Simulation summary

DFT-r2SCAN run on L10 AuPd in #123, (110) face, t_film = 12.0 Å finished: vacuum work function = 5.32 eV
DFT-PBE run on NiSi2 in P-3m1, (0001) surface, 15.9 Å film finished: vacuum work function = 5.53 eV [experiment: NiSi2 (Fm-3m): work function = 5.03 eV]
DFT-PBEsol run on orthorhombic CoFe2Ni in #47, (110) face, t_film = 4.0 Å finished: vacuum work function = 4.91 eV
rev-vdW-DF2 run on Ge2C3 in R3m, sheet, 1 layer (remark: doubtful) finished: vacuum work function = 4.80 eV